Computed values

* HCOO adsorbed on F-precovered Ir(211) with 12.8 F atoms per nm², 1.09 nm² surface supercell: rev-vdW-DF2 (remark: this method missed its lab check on clean surfaces) formation energy relative to H₂O(g), CH₄(g) and H₂(g) 1.84 eV, change in adsorbate binding energy from the clean surface (positive = weakened, negative = strengthened) 1.42 eV
* HCO adsorbed on CH₂CHCH₂-precovered Rh(211) with 2.8 CH₂CHCH₂ per nm², 1.07 nm² surface supercell: optB88-vdW//rev-vdW-DF2 (remark: the same calculation in rev-vdW-DF2 missed its lab check on clean surfaces; an adsorbed state may be short-lived) formation energy relative to CH₄(g), H₂O(g) and H₂(g) 1.18 eV, change in adsorbate binding energy from the clean surface (positive = weakened, negative = strengthened) 0.13 eV
* an O vacancy in amorphous In-Ga-Sn oxide (In:Ga:Sn = 4:1:1), mean over sites, Fermi level at the conduction band minimum, against ½O2: DD-PBE0 (remark: a learned potential made the glass; not checked against measurements; some of its traps are shallow in r2SCAN, and may ionise in a larger cell) formation energy in charge state 0 3.39 eV
* O-site F dopant in amorphous InGaZnO (In/Ga/Zn = 2/3/1), in place of an O atom that was bonded to Ga at 1.86 and 1.87 Å and In at 2.30 Å, Fermi level at the bottom of the conduction band, with 1/2 F₂ and 1/2 O₂ as references: r2SCAN (remark: a learned potential made the glass; not checked against measurements; one site in one model; includes a lasting rearrangement of the glass) formation energy in charge state +1 -0.94 eV
* NH₂NH on EtCp-precovered Mo(110) (2.3 EtCp/nm²), 1.75 nm² surface supercell: rev-vdW-DF2 (remark: this method missed its lab check on clean surfaces) formation energy with NH₃(g) and H₂(g) as reference states 0.34 eV
* atomic Si adsorbed on Ru/Si-terminated CsCl-type RuSi(110) precovered with 6.2 P per nm², 0.97 nm² cell: r2SCAN+rVV10//rev-vdW-DF2 (remark: the same calculation in rev-vdW-DF2 missed its lab check on clean surfaces) formation energy with SiH₄(g) and H₂(g) as reference states 0.43 eV, change in adsorbate binding energy from the clean surface (positive = weakened, negative = strengthened) 0.35 eV
* cyclo-CCCCHCH adsorbed on the Si/Ti-terminated Ti₅Si₃(0001) surface: r2SCAN+rVV10//rev-vdW-DF2 (remark: the same calculation in rev-vdW-DF2 missed its lab check; run without spin, with rev-vdW-DF2's change with spin added; the program warned about an electronic state) formation energy with CH₄(g) and H₂(g) as reference states 5.00 eV
* near-interface oxygen interstitial in SiO₂/4H-SiC(1-100), 0.0 Å into the 4H-SiC from interface 2, bonded to 2 Si at charge +1, bonded to 2 Si at charge -2, Fermi level at the VBM of 4H-SiC, against O2 molecules: HISS (remark: one site in one model; the defect moves or rebonds away from this site; not checked against measurements) defect formation energy in charge state +1 -0.84 eV, defect formation energy in charge state 0 -0.86 eV, defect formation energy in charge state -2 5.40 eV
* Ge on Si's site near the interface of SiO2 on Si0.5Ge0.5(001) strained to Si, 2.2 Å into the amorphous SiO2 from interface 1, at a site bonded to 4 O, Fermi level at the VBM of Si0.5Ge0.5, against Ge and Si: r2SCAN (remark: one site in one model; not checked against measurements) defect formation energy in charge state 0 3.76 eV
* an O vacancy near the interface of Si2N2O on Si(001), 0.3 Å into the amorphous Si2N2O from interface 1, at a site bonded to 2 Si, Fermi level at the VBM of Si, against O2 molecules: r2SCAN (remark: one site in one model; not converged with the cell's size; not checked against measurements) defect formation energy in charge state +2 5.30 eV
* SiHCl2 adsorbed on Ni/Si-terminated NiSi(111) precovered with 2.6 PF3 per nm², 1.16 nm² cell: RPBE//rev-vdW-DF2 (remark: the same calculation in rev-vdW-DF2 missed its lab check on clean surfaces) formation energy relative to HCl(g), SiH₄(g) and H₂(g) -1.27 eV, change in adsorbate binding energy from the clean surface (positive = weakened, negative = strengthened) 0.63 eV
* HCO adsorbed on Ru(10-15) precovered with 1.8 (Cp) per nm², 1.69 nm² cell: rev-vdW-DF2 (remark: this method missed its lab check on clean surfaces) formation energy relative to CH₄(g), H₂O(g) and H₂(g) 0.71 eV
* interstitial Cl in amorphous In-Zn oxide (In:Zn = 2:1), at a site where it rests at charge -1 as a chloride ion, with Cl bonded to Zn at 2.23 Å, In at 2.79 Å, Fermi level at the conduction band minimum, against ½Cl2: HISS (remark: a learned potential made the glass; not checked against measurements; one site in one model) formation energy in charge state -1 -1.21 eV
* AlH(N(CH3)3) adsorbed on Al-terminated D023-ZrAl3(110): r2SCAN+rVV10//rev-vdW-DF2 (remark: the same calculation in rev-vdW-DF2 missed its lab check) formation energy w.r.t. Al(s) + CH₄(g) + NH₃(g) + H₂(g) 1.73 eV
* Al₂O₃/Al₀.₂₅Ga₀.₇₅N(0001) interface with a nearby aluminum vacancy, 6.0 Å into the Al0.25Ga0.75N from interface 1, the Ga face, (0001), of Al0.25Ga0.75N against Al2O3, at a site bonded to 4 N, Fermi level at the VBM of Al0.25Ga0.75N, against fcc Al: r2SCAN (remark: one site in one model; a broken-symmetry spin state; not checked against measurements) defect formation energy in charge state +1 9.18 eV
* cyclo-CCHCHCHCH–Ru adsorbed on the mixed Al–Ru termination of RuAl(110): RPBE//rev-vdW-DF2 (remark: the same calculation in rev-vdW-DF2 missed its lab check; an adsorbate's ring lies on the surface, and has nearly left its metal) formation energy referenced to solid Ru and gas-phase CH₄ and H₂ 7.02 eV